DFT results

Compound & Case & Theory & Remark & IP [eV] \\
\hline
Sb$_2$S$_3$ & nanosheet, -2% in-plane uniaxial strain perpendicular to the shortest lattice vector & PBEsol & - & 5.37 \\
Ge$_3$S$_4$Se$_2$ & nanosheet, constrained to the Sn$_3$S$_4$Se$_2$ lattice & PBEsol & doubtful & 6.35 \\
In$_3$Ga$_3$Se$_2$STe$_3$ & nanosheet & PW91 & doubtful & 4.80 \\
InBr$_3$ & nanosheet & WC & - & 7.27 \\
PtPdSe$_2$S$_2$ & nanosheet & PBE & - & 5.44 \\
HgCl$_2$ & nanosheet & r2SCAN & - & 8.01 \\
WMoS$_4$ & nanosheet, in-plane strain: +2.25%, biaxial & LDA & - & 5.99 \\
MgCdCl4 & two-dimensional structure & PBE & - & 7.96 \\